{"compound": "RuAl", "space_group": "Pm3̄m", "system": "suspended (111)-oriented film, 0.78 nm in thickness,, 9-atomic-layer slab, Al termination on both surfaces, ordered N overlayer adsorbed on the upper one at a coverage of 6.5 atoms/nm²", "method": "RPBE on rescaled r²SCAN geometries", "remark": "this method missed its lab check on elements' work functions", "WF (avg. of top and bottom faces) [eV]": 4.34}
{"compound": "Ir", "space_group": "Fm3̄m", "system": "suspended (111)-oriented film, 1.78 nm in thickness,, slab of 8 atomic layers, ordered H adlayer (7.8 atoms/nm²) on the top surface", "method": "PBEsol on rescaled r²SCAN geometries", "remark": "this method missed its lab check on elements' work functions", "WF (avg. of top and bottom faces) [eV]": 5.54}
{"compound": "Ru(0001), with a quarter layer of O in hcp hollows (2×2), after adsorbing 7.9 Cl per nm²", "system": "1.01 nm² cell", "method": "RPBE//r²SCAN+rVV10", "remark": "r2SCAN+rVV10 missed its lab check on level shifts", "Φ [eV]": 5.76, "work function change relative to the unmodified surface [eV]": 0.76}
{"compound": "overlayer of NH on Si-terminated CoSi₂(111)", "system": "in-plane cell area 1.12 nm²", "method": "rev-vdW-DF2", "remark": "the surface itself rearranges; at best metastable in rev-vdW-DF2; lies above a mixture of thinner and denser layers in rev-vdW-DF2", "work function at an adsorbate density of 13.5 nm⁻² [eV]": 3.85, "q_Bader per adsorbate (average, 13.5 nm⁻²) [e]": -1.35}